Calculated properties

[PBEsol] La3LuAu4O4 (I4mm): softest optical mode frequency at q = 0 (negative if unstable) = 13.81 cm⁻¹